Computed values

VSe2H, sheet, two layers, turned 180°, Se over H by DFT-LDA → binding energy of the two layers 0.164 J/m²
InGaSSe2, sheet, two layers, parallel, Se over In by CHGNet 0.3.0+D3(BJ) (machine-learned potential) → binding energy of the two layers 0.388 J/m²
Mg2Ga2S5, sheet, parallel-stacked bilayer with S directly above non-interfacial S by r²SCAN+D3(BJ) → binding energy of the two layers 0.273 J/m²
GaTeSiAs, sheet, 180°-twisted bilayer, Te-on-Si stacking by r²SCAN+D3(BJ) → binding energy of the two layers 0.271 J/m²
SrH2S2, sheet, two layers, turned 180°, H over H by rVV10 → binding energy of the two layers 0.075 J/m²
GaAlSeS, sheet, two layers, turned 180°, Se over S by r²SCAN+D3(BJ) → binding energy of the two layers 0.166 J/m²
HfSSe, sheet, 2L, parallel, top-layer Se over bottom-layer Hf by rev-vdW-DF2 → binding energy of the two layers 0.260 J/m²
Sb2SSe2, sheet, 2L, parallel, top-layer Se over bottom-layer S by r²SCAN+D3(BJ) → binding energy of the two layers 0.321 J/m²
LaFI2, sheet, two layers, turned 180°, I over La by r²SCAN+D3(BJ) → binding energy of the two layers 0.196 J/m²
boron monoselenide (BSe), sheet, 2L, parallel, top-layer Se over bottom-layer B by PET-OMAD-S+D3(BJ) (machine-learned potential) → binding energy of the two layers 0.506 J/m²
GeSb2Se4, sheet, parallel-stacked bilayer with Se directly above non-interfacial Se by r²SCAN+rVV10 → binding energy of the two layers 0.312 J/m²
WSTe, sheet, two layers, turned 180°, S over Te by r²SCAN+D3(BJ) → binding energy of the two layers 0.313 J/m²